DFT results

compound; space group; method; result
Co3Mo4; P6/mmm, hexagonal; r²SCAN; "ε_2^inter(3 eV) 24; ε_2^inter(5 eV) 13"
ZnLaSi; P63/mmc, hexagonal; r²SCAN; "closest Zn–Si contact distance 2.43 Å; closest La–Zn contact distance 3.28 Å"
FeMg2Y2; I4/mmm, tetragonal; r²SCAN; "number of 4d electrons per yttrium atom in filled states 2.4; centre of gravity of the occupied Y 4d states with respect to the Fermi energy -1.42 eV; number of 3d electrons per iron atom in filled states 6.7; centre of gravity of the occupied Fe 3d states with respect to the Fermi energy -2.16 eV"
L10 PtNi; P4/mmm, tetragonal; r²SCAN; "(ρλ)_max (worst transport axis) 6.32 ×10⁻¹⁶ Ω m²; charge-current spin polarization P_j 13 %"
CsCl-type AuHo; -; r²SCAN; "ε_2^inter(0.5 eV) 41; ε_2^inter(0.75 eV) 41; ε_2^inter(1 eV) 40; ε_2^inter(1.25 eV) 18; ε_2^inter(1.5 eV) 8.1; ε_2^inter(2 eV) 5.2"
Ni3Na2Se4; Fmmm, orthorhombic; HSE; calculated energy band gap 1.09 eV
FeLuBa2O6; Fm-3m, cubic; r2SCAN+U shifted to the HSE06 gap; "static refractive index n(0) 2.54; high-frequency dielectric constant 6.46; RI at 589 nm 2.96; photon energy at which the direct absorption coefficient reaches 1 μm⁻¹ 2.44 eV; calculated onset–gap separation (E_onset − E_gap) 0.18 eV; photon energy at which the direct absorption coefficient reaches 10 μm⁻¹ 2.55 eV"
Ba10TiRu4O20; Fmm2; r²SCAN; "zz component of the Ti electric-field-gradient tensor in its principal axis system -3.47 ×10²¹ V/m²; asymmetry parameter η of the Ti EFG tensor 0.12; size of the Ti NMR quadrupolar coupling C_Q 20.8 MHz; max. NQR freq. (Ti) 4.44 MHz"